Formula, System, Theory, Remark, BE(Ga 2p3/2) relative to E_vac of the surface prior to adsorption (single-line experimental calibration) [eV]
bare β-Ga2O3(010), "surface Ga atom (bonded to 5 O; 1.7 Å below the adsorbate-free surface's top heavy atom) beside reacted AlEt3 (split into C4H10Al (on Ga and O) and C2H5 (on Ga)), coverage 0.73 per nm²", r2SCAN ΔSCF on r2SCAN+rVV10 geometries, "its lab check passed, but had no case like this; the surface is metastable, as it has a lower form; its calibration, in a metal, may not carry over; other products may be lower", 1123.54
pristine GaN(10-10), "surface Ga atom (bonded to 3 N, and to O of the adsorbate; 0.1 Å above the adsorbate-free surface's top heavy atom) beside reacted H2O (split into OH (on Ga) and H (on N)), surface coverage 1.01 nm⁻²", r2SCAN ΔSCF on r2SCAN+rVV10 geometries, "its lab check passed, but had no case like this; its calibration, in a metal, may not carry over; other products may be lower", 1121.71